Simulation summary

SrCa3Pt2Pd [R3m], R3m order with 25% unlike pairs; HSE06; calculated band gap: 0.0 eV